Rh2Cu2Zn3 in R-3m, rhombohedral, (0001) surface plane, 12.0 Å thick | PBEsol | surface formation energy 1.63 J/m^2
Tl2PtCl5Br in I4mm, (100) surface, 13.8 Å film | r2SCAN+rVV10 | surface formation energy 0.23 J/m^2
ZrNiSi in P63mc, hexagonal, (11-20) surface plane, 6.0 Å thick | HSE06 (remark: doubtful: it includes the strain energy of another functional's geometry) | surface formation energy 2.36 J/m^2
Au8Ag in I4/mmm, tetragonal, (110) surface plane, 12.2 Å thick | EAM (force field) | surface formation energy 1.11 J/m^2
TaNb2W8 in C2/m, monoclinic, (110) surface plane, 9.3 Å thick | PBEsol | surface formation energy 3.98 J/m^2
RbK2Bi in P-6m2, hexagonal, (11-20) surface plane, 15.4 Å thick | PBEsol | surface formation energy 0.25 J/m^2
Au3Cu3Ga in P63/m, hexagonal, (0001) surface plane, 4.5 Å thick | PBEsol | surface formation energy 1.02 J/m^2
Nb2MnPd in P4/mmm, (110) surface, 8.1 Å film | HSE06 (remark: doubtful: it includes the strain energy of another functional's geometry) | surface formation energy 2.33 J/m^2